Relaxed structures from a DFT study of interstitial H near the interface of Hf0.5Zr0.5O2/SiO2 on Si(001)

They can include metastable forms and reference structures, such as a clean host or a free molecule. Learned potentials proposed many of the starting structures, and made any amorphous part.

A periodic cell (H5Hf17O130Si122Zr16, charge -1), relaxed in r2SCAN:
290
Lattice="10.8885 0 0 0 10.8885 0 1.0861 -0.355 38.0228" pbc="T T T"
O 2.857 2.723 0.175
O 8.316 8.112 0.226
Si 4.035 3.851 0.299
Si 9.466 9.261 0.267
Si 1.593 1.725 0.429
Si 2.008 7.036 0.374
Si 4.107 9.381 0.425
Si 7.207 6.959 0.508
Si 7.516 1.792 0.569
Si 9.188 3.573 0.61
Si 0.247 8.137 1.544
Si 2.83 0.044 1.622
Si 8.489 0.015 1.719
Si 5.68 2.775 1.66
Si 3.029 5.458 1.731
Si 8.315 5.375 1.81
Si 5.635 8.186 1.75
Si 0.102 2.758 1.865
Si 4.275 1.372 2.983
Si 9.79 6.788 3.006
Si 1.532 9.521 3.004
Si 1.562 4.153 3.079
Si 4.343 6.799 3.138
Si 7.037 9.568 3.051
Si 9.783 1.289 3.204
Si 6.929 4.095 3.169
Si 5.631 0.019 4.391
Si 2.929 2.732 4.383
Si 2.912 8.183 4.396
Si 8.405 8.16 4.375
Si 8.349 2.698 4.453
Si 0.216 5.483 4.451
Si 5.645 5.46 4.542
Si 0.258 10.828 4.499
Si 1.606 1.365 5.796
Si 6.979 1.355 5.794
Si 4.25 4.075 5.81
Si 9.733 4.085 5.786
Si 1.568 6.839 5.794
Si 7.058 6.83 5.812
Si 4.285 9.536 5.773
Si 9.735 9.492 5.803
Si 8.361 -0.012 7.125
Si 0.213 2.72 7.143
Si 5.632 2.723 7.148
Si 2.909 5.465 7.146
Si 5.661 8.183 7.148
Si 2.949 0.011 7.169
Si 8.39 5.443 7.173
Si 11.091 8.152 7.173
Si 4.309 1.373 8.536
Si 9.713 1.354 8.489
Si 1.559 4.108 8.504
Si 6.994 4.076 8.509
Si 4.293 6.801 8.505
Si 9.74 6.801 8.549
Si 1.566 9.522 8.51
Si 7.027 9.537 8.516
Si 11.051 -0.03 9.843
Si 5.692 0.018 9.878
Si 8.34 2.7 9.864
Si 2.949 2.778 9.851
Si 5.645 5.437 9.878
Si 11.091 5.434 9.897
Si 2.947 8.173 9.868
Si 8.363 8.166 9.895
Si 1.552 1.376 11.088
Si 9.672 4.08 11.21
Si 1.578 6.812 11.229
Si 6.987 6.802 11.246
Si 4.353 9.529 11.206
Si 7.02 1.352 11.302
Si 4.313 4.095 11.291
Si 9.699 9.528 11.284
Si 2.968 0.084 12.406
Si 11.041 2.648 12.447
Si 8.333 5.447 12.609
Si 2.954 5.504 12.617
Si 5.675 8.174 12.645
Si 11.103 8.162 12.594
Si 8.32 -0.046 12.713
Si 5.674 2.721 12.682
Si 1.511 4.031 13.718
Si 1.669 9.605 13.741
Si 4.269 1.304 13.951
Si 9.767 1.321 13.95
Si 9.73 6.807 13.96
Si 7.007 4.101 14.071
Si 4.247 6.908 14.055
Si 6.993 9.474 14.173
Si 2.61 2.517 15.079
Si 10.932 5.168 15.101
Si 0.551 0.177 15.157
Si 3.268 8.761 15.221
Si 8.715 2.943 15.255
Si 5.836 5.758 15.333
Si 5.083 10.39 15.259
Si 8.236 7.844 15.487
O 1.558 1.382 15.62
O 9.842 4.066 15.701
O 7.053 6.758 15.761
H 0.851 5.794 16.169
O 3.038 3.377 16.386
O 11.162 10.205 16.521
O 8.184 2.171 16.592
H 5.357 -0.067 16.659
O 5.091 5.431 16.738
O 2.462 8.623 16.667
O 8.888 8.101 16.971
Si 1.255 9.343 17.513
Si 2.594 3.404 17.95
O 6.5 3.61 17.884
O 10.009 5.91 17.965
Si 7.854 2.74 18.087
O 1.07 3.997 18.077
Si 5.318 4.684 18.152
Si 9.771 7.497 18.215
O 11.216 8.224 18.209
O 2.696 1.897 18.489
O 9.239 3.479 18.543
O 3.832 4.218 18.638
O 1.929 10.285 18.623
Si 10.508 4.517 18.666
O 7.379 1.591 19.094
O 5.938 5.631 19.301
Si 2.061 0.781 19.459
O 9.018 7.739 19.646
O 0.599 1.361 19.851
O 6.681 10.078 19.983
O 9.232 0.246 20.204
O 10.758 4.825 20.217
Si 7.618 0.498 20.265
O 2.906 0.555 20.79
Si 6.41 5.289 20.822
Si 10.391 1.058 20.982
O 7.855 4.62 21.05
Si 9.245 8.041 21.24
Hf 6.012 8.884 21.404
O 5.33 4.259 21.477
O 6.416 6.755 21.516
O 10.445 8.993 21.525
O 3.262 5.832 21.651
O 4.149 8.271 21.713
O 7.416 1.003 21.77
O 10.003 2.446 21.8
Zr 9.741 4.508 21.838
H 5.072 1.576 21.893
O 2.913 3.219 22.128
O 9.392 6.648 22.114
O 7.923 8.634 22.066
Si 3.917 4.463 22.201
O 1.58 7.756 22.177
O 10.983 0.322 22.302
Si 3.063 7.272 22.353
Hf 3.313 1.144 22.622
O 5.325 10.335 22.645
Zr 0.747 9.317 23.116
O 11.322 4.786 23.17
O 2.643 10.073 23.301
Zr 7.623 6.736 23.377
Hf 6.413 1.042 23.474
O 1.622 1.87 23.655
O 3.838 4.723 23.849
O 6.482 5.105 23.849
Hf 10.454 1.618 23.895
O 4.738 2.118 23.978
O 8.409 2.131 24.008
O 8.881 4.953 23.961
O 3.386 7.317 24.038
O 5.901 7.72 24.064
Hf 1.913 3.815 24.181
Zr 4.416 9.341 24.278
O 11.513 7.901 24.698
O 10.678 -0.155 24.778
Zr 10.472 6.076 24.75
O 8.767 7.53 24.846
O 6.287 10.288 24.868
Hf 5.051 6.02 24.996
Zr 7.542 3.686 25.063
O 3.769 0.254 25.304
O 11.022 3.08 25.281
O 1.412 5.511 25.479
O 6.618 1.756 25.638
Zr 4.582 2.303 26.01
O 2.697 3.058 25.96
O 5.619 4.137 25.975
Hf 2.154 7.342 26.052
O 3.738 8.715 26.175
O 6.72 6.35 26.364
O 3.764 6.041 26.544
O 9.821 6.04 26.648
O 8.681 9.777 26.578
Zr 6.881 -0.172 26.747
Hf 8.326 7.629 26.839
Hf 10.574 10.497 26.814
O 1.511 0.813 27.001
O 8.022 3.787 26.993
O 1.277 9.139 26.958
O 9.968 1.511 27.139
Zr 3.064 10.453 27.051
Hf 0.934 2.747 27.168
O 4.814 0.809 27.515
O 6.547 8.863 27.635
Zr 6.494 4.939 27.907
O 1.862 6.862 28.101
O 9.953 7.93 28.149
O 7.355 1.131 28.271
O 4.942 3.516 28.348
O 10.424 3.95 28.27
O 2.263 3.751 28.405
Hf 8.897 2.544 28.472
Zr 3.322 5.49 28.527
O 8.028 6.177 28.601
Hf 9.961 5.881 28.812
O 5.196 6.392 28.909
O 10.621 10.354 28.935
O 2.794 9.642 29.037
Zr 11.699 8.531 29.073
Zr 5.66 1.824 29.29
Hf 5.791 8.33 29.443
O 0.9 1.88 29.489
O 7.282 3.471 29.496
O 5.455 10.457 29.814
O 3.742 1.476 29.981
O 11.078 6.925 30.225
Hf 2.371 2.939 30.285
O 9.243 1.891 30.378
O 2.963 5.072 30.455
O 7.376 8.167 30.473
Hf 3.643 10.348 30.642
Zr 10.875 0.494 30.677
O 9.536 4.674 30.825
O 4.453 8.445 31.004
O 11.749 9.364 31.006
O 5.828 2.527 31.354
Zr 7.91 3.252 31.49
O 1.981 0.845 31.717
O 1.052 3.699 31.719
Si 10.573 4.503 32.037
Si 7.702 8.41 32.033
O 3.475 3.343 32.198
O 7.094 4.968 32.184
Hf 11.15 7.853 32.227
O 2.394 7.213 32.344
O 9.162 7.856 32.32
O 9.877 0.133 32.42
O 7.463 9.966 32.384
Zr 2.507 5.174 32.539
Si 4.825 2.596 32.629
O 11.213 5.808 32.733
O 7.777 1.717 32.755
O 3.236 9.829 32.811
O 6.508 7.613 32.891
Si 8.392 0.256 33.024
O 4.284 1.11 33.036
Hf 4.07 7.942 33.032
Si 2.767 0.468 33.102
O 4.743 5.945 33.064
O 9.778 3.583 33.159
Si 6.387 5.958 33.206
O 5.435 3.329 33.959
O 11.207 8.707 34.031
O 1.943 0.764 34.429
O 2.434 5.205 34.518
O 8.223 0.054 34.65
O 7.19 5.838 34.626
Si 9.989 3.431 34.809
O 3.421 7.625 34.915
O 11.511 2.875 35.175
O 8.8 2.499 35.355
O 9.643 4.9 35.384
O 9.27 7.458 35.36
Si 1.959 1.951 35.539
O 3.484 2.548 35.454
Si 5.109 2.811 35.478
Si 2.453 6.463 35.53
Si 10.767 8.133 35.456
O 6.196 1.588 35.647
Si 8.497 6.051 35.572
Si 7.805 1.245 35.652
O 11.835 6.985 35.857
O 5.435 3.821 36.725
O 10.808 9.226 36.699
O 1.863 1.267 37.013
O 2.887 5.885 36.997
O 7.881 5.981 37.081
O 8.159 0.782 37.156
H 5.844 9.6 37.24
H 10.769 3.65 37.311
O 4.111 7.891 37.979

A periodic cell (H5Hf17O130Si122Zr16, charge -1), relaxed in r2SCAN:
290
Lattice="10.8885 0 0 0 10.8885 0 1.0861 -0.355 38.0228" pbc="T T T"
O 2.849 2.737 0.162
O 8.31 8.124 0.208
Si 4.031 3.86 0.288
Si 9.46 9.273 0.254
Si 1.588 1.735 0.42
Si 2.003 7.051 0.374
Si 4.1 9.396 0.421
Si 7.199 6.973 0.493
Si 7.508 1.802 0.568
Si 9.178 3.584 0.605
Si 0.237 8.15 1.538
Si 2.822 0.057 1.619
Si 8.483 0.024 1.712
Si 5.671 2.785 1.655
Si 3.025 5.468 1.722
Si 5.629 8.198 1.741
Si 8.304 5.389 1.8
Si 0.095 2.768 1.855
Si 4.265 1.385 2.98
Si 9.779 6.801 2.999
Si 1.52 9.534 2.999
Si 7.028 9.579 3.044
Si 1.553 4.164 3.071
Si 4.335 6.811 3.13
Si 9.775 1.301 3.197
Si 6.919 4.109 3.162
Si 5.621 0.031 4.385
Si 2.918 2.744 4.379
Si 8.338 2.711 4.445
Si 0.205 5.494 4.442
Si 2.902 8.195 4.389
Si 8.394 8.172 4.37
Si 5.634 5.473 4.537
Si 0.246 10.841 4.495
Si 1.594 1.378 5.791
Si 6.967 1.369 5.787
Si 4.237 4.089 5.805
Si 9.721 4.098 5.78
Si 7.046 6.843 5.808
Si 1.556 6.851 5.787
Si 4.273 9.549 5.767
Si 9.722 9.505 5.8
Si 8.347 0.003 7.12
Si 5.62 2.737 7.143
Si 11.087 2.732 7.138
Si 2.894 5.477 7.142
Si 5.647 8.197 7.143
Si 2.937 0.024 7.164
Si 8.377 5.455 7.168
Si 11.078 8.164 7.168
Si 4.294 1.39 8.531
Si 9.699 1.367 8.485
Si 1.541 4.122 8.501
Si 6.981 4.089 8.505
Si 4.277 6.815 8.499
Si 9.726 6.814 8.545
Si 1.552 9.535 8.505
Si 7.009 9.555 8.513
Si 11.036 -0.018 9.839
Si 2.93 2.79 9.849
Si 5.674 0.037 9.875
Si 8.327 2.713 9.863
Si 11.072 5.446 9.896
Si 5.63 5.452 9.871
Si 2.929 8.185 9.864
Si 8.348 8.184 9.888
Si 1.532 1.387 11.088
Si 9.654 4.091 11.216
Si 1.558 6.826 11.225
Si 6.97 6.823 11.235
Si 4.33 9.548 11.2
Si 7.005 1.367 11.302
Si 4.296 4.112 11.282
Si 9.684 9.542 11.283
Si 2.94 0.09 12.411
Si 11.022 2.654 12.454
Si 2.938 5.521 12.61
Si 8.306 5.467 12.603
Si 5.659 8.199 12.632
Si 11.082 8.173 12.596
Si 8.305 -0.034 12.716
Si 5.657 2.741 12.674
Si 1.501 4.043 13.712
Si 1.637 9.614 13.757
Si 4.257 1.315 13.935
Si 9.74 1.335 13.966
Si 9.705 6.819 13.961
Si 4.225 6.944 14.034
Si 6.972 4.137 14.064
Si 6.979 9.482 14.175
Si 2.597 2.517 15.064
Si 10.917 5.179 15.088
Si 0.523 0.183 15.182
Si 8.674 2.976 15.242
Si 3.255 8.787 15.229
Si 5.788 5.795 15.329
Si 5.072 10.41 15.251
Si 8.212 7.846 15.502
O 1.541 1.388 15.6
O 9.822 4.081 15.686
O 7.024 6.766 15.786
H 0.848 5.805 16.148
O 3.021 3.33 16.396
H 5.344 -0.043 16.649
O 8.101 2.228 16.563
O 11.183 10.248 16.582
O 4.959 5.51 16.695
O 2.479 8.666 16.695
O 8.877 8.111 16.986
Si 1.273 9.365 17.559
O 6.344 3.649 17.725
Si 2.534 3.379 17.944
O 10.008 5.907 17.906
Si 7.707 2.812 18.048
O 0.988 3.928 18.024
Si 5.203 4.755 18.113
Si 9.783 7.485 18.203
O 11.221 8.228 18.213
O 2.651 1.893 18.549
O 9.132 3.509 18.498
O 3.726 4.252 18.618
Si 10.438 4.49 18.598
O 1.949 10.263 18.717
O 7.288 1.564 18.969
O 5.767 5.713 19.27
Si 2.066 0.772 19.545
O 9.063 7.652 19.667
O 0.574 1.293 19.924
H 7.095 3.949 19.885
O 6.686 10.078 19.988
Si 7.483 0.597 20.247
O 10.697 4.791 20.153
O 9.098 0.373 20.38
Si 6.498 5.072 20.678
O 2.951 0.611 20.879
Si 10.366 1.074 21.067
Si 9.328 8.014 21.245
Hf 6.063 8.734 21.291
O 6.375 6.667 21.39
O 10.482 9.052 21.429
O 5.357 4.184 21.513
O 7.063 1.246 21.657
O 7.909 4.911 21.662
O 3.284 5.748 21.727
O 10.054 2.468 21.905
Zr 9.878 4.528 21.885
O 4.183 8.247 21.948
O 7.947 8.546 22.017
O 2.919 3.16 22.221
O 9.617 6.713 22.229
O 1.593 7.697 22.155
Si 3.971 4.378 22.251
O 10.979 0.312 22.367
Si 3.054 7.179 22.411
O 5.497 10.232 22.59
Hf 3.184 1.065 22.8
Zr 0.725 9.244 23.097
O 11.421 4.85 23.179
Zr 7.626 6.497 23.169
O 2.603 9.992 23.279
Hf 6.62 0.836 23.549
O 4.943 1.931 23.603
O 1.627 1.832 23.749
O 3.912 4.589 23.923
Hf 10.47 1.553 23.99
O 8.452 1.913 24.032
O 8.982 4.786 24.022
O 6.53 4.971 23.96
O 5.912 7.557 24.011
O 3.356 7.195 24.086
Zr 4.498 9.162 24.111
Hf 1.915 3.84 24.238
O 11.514 7.872 24.692
Zr 10.451 6.07 24.751
O 8.692 7.375 24.8
O 10.687 10.642 24.795
O 6.259 10.137 24.929
Hf 5.105 5.943 25.049
O 3.722 0.35 25.098
Zr 7.593 3.588 25.08
O 11.045 3.074 25.306
O 1.414 5.493 25.519
O 6.621 1.666 25.576
Zr 4.586 2.219 25.761
O 2.741 3.018 25.97
O 5.637 4.018 26.05
Hf 2.182 7.326 26.044
O 3.748 8.765 26.054
O 6.69 6.312 26.429
O 8.661 9.733 26.546
O 3.794 6.044 26.568
O 9.823 6.018 26.658
Zr 6.871 -0.248 26.791
Hf 8.326 7.563 26.784
Hf 10.561 10.431 26.83
O 1.484 0.786 26.936
O 1.302 9.124 26.921
Zr 3.064 10.477 26.928
O 8.037 3.75 26.998
O 9.95 1.464 27.107
Hf 0.952 2.723 27.2
O 4.741 0.896 27.4
O 6.535 8.823 27.634
Zr 6.514 4.918 27.964
O 1.905 6.875 28.102
O 9.988 7.938 28.098
O 7.311 1.129 28.251
O 10.419 3.921 28.269
O 2.258 3.766 28.394
Hf 8.909 2.502 28.462
O 4.911 3.668 28.563
Zr 3.374 5.482 28.55
O 8.057 6.16 28.619
Hf 9.984 5.873 28.799
O 5.222 6.413 28.943
O 2.808 9.691 28.938
O 10.635 10.343 28.936
Zr 0.847 8.514 29.042
Zr 5.625 1.867 29.27
O 0.925 1.87 29.446
O 7.314 3.446 29.489
Hf 5.792 8.339 29.454
O 5.422 10.474 29.74
O 3.739 1.491 29.971
O 11.081 6.938 30.208
Hf 2.374 2.962 30.273
O 9.27 1.867 30.367
O 2.899 5.106 30.457
O 7.396 8.203 30.459
Hf 3.608 10.351 30.587
Zr 10.904 0.488 30.668
O 9.56 4.66 30.82
O 4.434 8.471 30.986
O 0.945 9.362 30.978
O 5.86 2.493 31.345
Zr 7.936 3.242 31.486
O 1.989 0.858 31.698
O 1.064 3.673 31.738
Si 10.593 4.499 32.036
Si 7.724 8.415 32.022
O 3.517 3.368 32.152
O 7.09 4.953 32.162
Hf 11.177 7.861 32.207
O 2.406 7.219 32.348
O 9.186 7.86 32.298
O 9.9 0.102 32.4
O 7.476 9.964 32.397
Zr 2.526 5.179 32.545
Si 4.846 2.599 32.611
O 11.236 5.813 32.711
O 7.82 1.713 32.752
O 3.24 9.841 32.797
O 6.522 7.608 32.86
Si 8.421 0.248 33.023
O 4.285 1.128 33.033
O 4.748 5.956 33.049
Hf 4.076 7.96 33.028
Si 2.776 0.477 33.086
O 9.783 3.596 33.161
Si 6.394 5.956 33.183
O 5.446 3.337 33.944
O 11.214 8.714 34.013
O 1.942 0.779 34.407
O 2.442 5.214 34.521
O 8.258 0.061 34.65
O 7.202 5.84 34.601
Si 9.996 3.443 34.812
O 3.43 7.634 34.907
O 11.519 2.887 35.169
O 9.273 7.469 35.34
O 8.806 2.512 35.355
O 3.492 2.552 35.437
O 9.65 4.913 35.382
Si 10.769 8.145 35.441
Si 1.965 1.957 35.527
Si 5.117 2.813 35.463
Si 2.458 6.477 35.528
Si 7.816 1.251 35.645
O 6.206 1.589 35.622
Si 8.5 6.062 35.559
O 11.84 7 35.843
O 5.44 3.82 36.712
O 10.804 9.237 36.684
O 1.867 1.271 36.998
O 2.886 5.901 36.995
O 7.874 5.999 37.062
O 8.155 0.792 37.152
H 5.835 9.615 37.235
H 10.757 3.657 37.304
O 4.101 7.908 37.974

A periodic cell (H5Hf17O130Si122Zr16, net moment 1 μB), relaxed in r2SCAN:
290
Lattice="10.8885 0 0 0 10.8885 0 1.0861 -0.355 38.0228" pbc="T T T"
O 2.851 2.737 0.147
O 8.315 8.119 0.203
Si 4.031 3.863 0.287
Si 9.462 9.272 0.264
Si 1.593 1.734 0.42
Si 2.009 7.052 0.377
Si 4.105 9.393 0.409
Si 7.207 6.969 0.501
Si 7.515 1.803 0.565
Si 9.187 3.586 0.596
Si 0.247 8.155 1.539
Si 2.833 0.058 1.61
Si 5.679 2.791 1.646
Si 8.49 0.03 1.713
Si 3.034 5.472 1.723
Si 5.635 8.203 1.735
Si 8.319 5.39 1.799
Si 0.104 2.775 1.851
Si 4.276 1.389 2.97
Si 9.79 6.806 2.996
Si 1.533 9.541 2.995
Si 7.035 9.584 3.039
Si 1.562 4.17 3.067
Si 4.347 6.818 3.127
Si 9.787 1.308 3.192
Si 6.93 4.113 3.155
Si 5.633 0.041 4.378
Si 8.352 2.719 4.438
Si 2.933 2.752 4.37
Si 0.219 5.504 4.439
Si 2.916 8.204 4.383
Si 8.407 8.181 4.362
Si 0.262 -0.038 4.489
Si 5.651 5.482 4.529
Si 1.61 1.389 5.783
Si 6.982 1.378 5.779
Si 4.253 4.098 5.795
Si 9.735 4.109 5.771
Si 1.571 6.863 5.78
Si 7.062 6.854 5.8
Si 9.736 9.515 5.789
Si 4.288 9.561 5.759
Si 8.365 0.015 7.109
Si 0.218 2.748 7.127
Si 5.639 2.75 7.133
Si 2.913 5.49 7.13
Si 5.665 8.211 7.132
Si 2.955 0.038 7.155
Si 8.397 5.47 7.159
Si 0.207 8.179 7.158
Si 4.315 1.403 8.52
Si 9.719 1.382 8.47
Si 1.564 4.137 8.488
Si 7 4.105 8.492
Si 4.296 6.831 8.486
Si 9.746 6.83 8.534
Si 1.571 9.552 8.493
Si 7.029 9.569 8.501
Si 11.06 0.005 9.825
Si 8.351 2.731 9.845
Si 2.957 2.809 9.835
Si 2.952 8.204 9.849
Si 5.695 0.051 9.864
Si 5.649 5.47 9.855
Si 11.101 5.467 9.882
Si 8.37 8.202 9.875
Si 1.562 1.407 11.074
Si 9.685 4.109 11.191
Si 1.587 6.848 11.214
Si 6.987 6.842 11.217
Si 4.35 9.565 11.191
Si 7.028 1.389 11.281
Si 4.318 4.134 11.271
Si 9.709 9.565 11.262
Si 2.966 0.113 12.403
Si 11.064 2.687 12.435
Si 2.968 5.548 12.605
Si 8.338 5.487 12.568
Si 5.677 8.213 12.621
Si 11.113 8.203 12.575
Si 8.333 -0.006 12.689
Si 5.681 2.76 12.655
Si 1.532 4.077 13.714
Si 1.667 9.636 13.752
Si 4.282 1.345 13.927
Si 9.784 1.357 13.928
Si 9.727 6.846 13.919
Si 7.012 4.154 14.03
Si 4.253 6.959 14.047
Si 6.997 9.518 14.139
Si 2.628 2.55 15.064
Si 10.934 5.222 15.067
Si 0.556 0.219 15.165
Si 8.729 3.003 15.189
Si 3.284 8.817 15.229
Si 5.1 10.439 15.238
Si 5.852 5.808 15.306
Si 8.235 7.89 15.435
O 1.568 1.427 15.602
O 9.844 4.122 15.681
O 7.064 6.803 15.774
H 0.83 5.865 16.145
O 3.059 3.344 16.416
O 8.178 2.225 16.521
H 5.382 -0.019 16.638
O 11.207 10.302 16.577
O 5.092 5.454 16.707
O 2.509 8.718 16.704
O 8.921 8.191 16.904
Si 1.298 9.425 17.55
O 6.44 3.581 17.868
Si 7.847 2.785 18.001
Si 2.552 3.432 17.951
O 1.036 4.059 18.02
O 9.994 6.007 17.969
Si 5.278 4.682 18.103
Si 9.778 7.604 18.16
O 11.235 8.299 18.215
O 9.189 3.581 18.482
O 2.583 1.973 18.611
O 3.794 4.258 18.629
Si 10.479 4.585 18.6
O 1.96 10.322 18.721
O 7.484 1.605 19.017
O 5.918 5.601 19.279
Si 2.02 0.814 19.575
O 8.983 7.899 19.569
O 11.381 1.266 19.945
O 6.576 10.271 20.121
O 10.739 4.822 20.17
Si 7.46 0.732 20.366
O 9.026 0.363 20.64
Si 6.278 5.269 20.812
O 2.899 0.666 20.912
O 7.692 4.364 21.066
Si 10.354 1.101 21.158
Si 9.181 8.087 21.172
H 7.421 3.434 21.268
O 5.22 4.213 21.449
Hf 5.97 8.947 21.426
O 6.43 6.721 21.473
O 10.386 8.988 21.594
O 6.978 1.564 21.669
O 3.253 5.835 21.683
O 4.138 8.297 21.842
Zr 9.962 4.587 21.916
O 9.254 6.609 21.916
O 10.062 2.525 21.959
O 7.874 8.662 22.047
O 2.817 3.204 22.23
Si 3.838 4.435 22.24
O 1.556 7.74 22.198
O 11.006 0.337 22.43
Si 3.035 7.261 22.408
O 5.325 10.45 22.637
Hf 3.183 1.083 22.84
O 11.446 4.903 23.186
Zr 0.689 9.257 23.184
Zr 7.64 6.758 23.36
O 2.586 10.02 23.36
Hf 6.564 1.065 23.637
O 4.786 2.022 23.747
O 1.636 1.831 23.844
O 6.507 5.149 23.774
O 3.839 4.699 23.881
O 8.938 4.919 23.857
O 5.909 7.73 24.024
Hf 10.485 1.539 24.091
O 8.495 1.894 24.095
O 3.377 7.284 24.077
Hf 1.933 3.821 24.295
Zr 4.451 9.326 24.254
O 11.499 7.802 24.733
O 10.7 10.603 24.84
Zr 7.533 3.64 24.929
Zr 10.454 5.992 24.89
O 8.79 7.455 24.868
O 6.282 10.215 24.909
Hf 5.073 6.008 24.99
O 3.75 0.324 25.238
O 11.014 3.161 25.326
O 1.434 5.478 25.585
O 6.591 1.668 25.714
O 5.62 4.105 25.855
Zr 4.621 2.268 26.029
O 2.731 3.031 26.012
Hf 2.182 7.335 26.067
O 3.744 8.752 26.141
O 6.715 6.309 26.343
O 3.805 6.045 26.553
O 8.654 9.712 26.604
O 9.781 5.963 26.729
Zr 6.837 10.627 26.811
Hf 8.301 7.58 26.888
Hf 10.537 10.435 26.883
O 1.476 0.792 26.969
O 7.959 3.679 26.968
O 1.266 9.105 26.962
Zr 3.034 10.456 27.028
O 9.951 1.477 27.081
Hf 0.937 2.728 27.249
O 4.8 0.709 27.502
O 6.534 8.76 27.658
Zr 6.498 4.84 27.837
O 1.921 6.888 28.128
O 4.984 3.331 28.164
O 9.94 7.886 28.179
O 7.366 1.024 28.316
O 10.394 3.91 28.301
Hf 8.856 2.492 28.435
O 2.278 3.739 28.427
Zr 3.317 5.492 28.549
O 7.981 6.136 28.601
Hf 9.908 5.83 28.892
O 5.199 6.299 28.924
O 2.763 9.662 29.011
O 10.598 10.326 28.96
Zr 11.696 8.493 29.097
Zr 5.663 1.743 29.302
O 0.917 1.852 29.444
O 7.256 3.42 29.48
Hf 5.779 8.235 29.472
O 5.45 10.405 29.809
O 3.742 1.449 29.974
O 11.093 6.881 30.233
Hf 2.37 2.91 30.31
O 9.259 1.891 30.36
O 2.997 5.024 30.467
O 7.373 8.116 30.486
Hf 3.634 10.314 30.63
Zr 10.868 0.49 30.689
O 9.514 4.683 30.829
O 4.413 8.396 30.979
O 11.744 9.338 31.01
O 5.801 2.519 31.336
Zr 7.891 3.232 31.483
O 1.967 0.839 31.703
O 1.027 3.687 31.696
Si 10.555 4.492 32.042
Si 7.7 8.375 32.046
O 3.445 3.3 32.222
O 7.075 4.946 32.172
O 2.385 7.183 32.348
O 9.162 7.822 32.321
Hf 11.152 7.834 32.255
O 9.864 0.12 32.41
O 7.461 9.933 32.38
Si 4.814 2.568 32.629
Zr 2.498 5.149 32.561
O 7.752 1.684 32.716
O 11.205 5.785 32.745
O 3.216 9.805 32.783
O 6.491 7.588 32.892
Si 8.376 0.234 33.021
O 4.285 1.07 33.008
Hf 4.059 7.919 33.044
Si 2.761 0.447 33.09
O 9.755 3.563 33.145
O 4.728 5.921 33.065
Si 6.374 5.929 33.209
O 5.434 3.305 33.947
O 11.199 8.708 34.033
O 1.938 0.748 34.414
O 2.426 5.194 34.526
O 8.207 0.047 34.641
O 7.187 5.814 34.618
Si 9.976 3.416 34.804
O 3.405 7.613 34.907
O 11.501 2.856 35.147
O 8.779 2.489 35.332
O 9.26 7.45 35.342
O 3.476 2.536 35.424
O 9.639 4.89 35.366
Si 1.951 1.937 35.528
Si 5.101 2.8 35.475
Si 2.438 6.455 35.541
Si 10.753 8.132 35.462
O 6.182 1.573 35.642
Si 8.493 6.041 35.569
Si 7.792 1.234 35.654
O 11.82 6.977 35.844
O 5.428 3.824 36.704
O 10.803 9.231 36.689
O 1.86 1.262 37.001
O 2.877 5.89 37.002
O 7.88 5.979 37.074
O 8.16 0.78 37.152
H 5.837 9.61 37.22
H 10.762 3.656 37.292
O 4.107 7.903 37.959
